Calculations on tetragonal InNa4Br5 (I4/m, No. 87) with HSEsol yield an energy of formation of -1.48 eV per atom.
Calculations on tetragonal MoFeO4Cl (P4/nmm, No. 129) with r2SCAN+U yield an energy of formation of -1.70 eV per atom.
Calculations on RbFe2F6 (Pnma) with r2SCAN+U yield an energy of formation of -2.75 eV per atom.
With DFT (r2SCAN), we obtain for trigonal Pt2Mg2SmSb3 (P3m1, No. 156) an energy of formation of -0.92 eV per atom.
Calculations on rhombohedral PtPb2TeO6 (R3, No. 146) with r2SCAN+rVV10 yield an energy of formation of -0.96 eV per atom.
Calculations on hexagonal VNaF3 (P6_322, No. 182) with r2SCAN+U yield an energy of formation of -2.93 eV per atom.
With DFT (r2SCAN), we obtain for rhombohedral SnLi8O6 (R-3, No. 148) an energy of formation of -2.03 eV per atom.
With DFT (PBE), we obtain for tetragonal Ru2SmGe2 (I4/mmm, No. 139) an energy of formation of -0.64 eV per atom.
With r2SCAN+rVV10, we obtain for trigonal TeSe2 (P-3m1, No. 164) an energy of formation of 0.00 eV per atom.
With DFT (r2SCAN), we obtain for ThZr2H7 (I41md) an energy of formation of -0.57 eV per atom.
Calculations on Tm(SeO3)Br (P21/m) with DFT (r2SCAN) yield an energy of formation of -2.11 eV per atom.
With DFT (r2SCAN), we obtain for Co2As (P-62m) an energy of formation of -0.01 eV per atom. Experiment gives Co2As (phase not stated) a formation enthalpy of -39.7 kJ/mol (298.15 K).
With DFT (r2SCAN), we obtain for rhombohedral MoCrSb2O6 (R3, No. 146) an energy of formation of -1.73 eV per atom.
With DFT (r2SCAN), we obtain for BaTa2O6 (Fm-3m) an energy of formation of -3.21 eV per atom.
Calculations on monoclinic AgLiF4 (C2/m, No. 12) (spin polarisation off) with DFT (r2SCAN) yield an energy of formation of -1.88 eV per atom.
With DFT (r2SCAN), we obtain for tetragonal BaGe2 (P4_2/mmc, No. 131) an energy of formation of -0.56 eV per atom.